Simulation summary

Formula & Symmetry & Theory & Remark & Mixing energy relative to TiBiRu$_2$O$_6$ and TiBiFe$_2$O$_6$ in the R3 structure [meV per atom] \\
\hline
BiFeO$_6$RuTi & R3 & DFT-r2SCAN & doubtful: it includes the strain energy of another functional's geometry & -11.07 \\